{"compound": "Pb₂HfTiO₆", "space_group": "R3m, no. 160", "method": "SevenNet-0 (machine-learned potential)", "ΔE relative to Imm2 [meV atom⁻¹]": 0.37}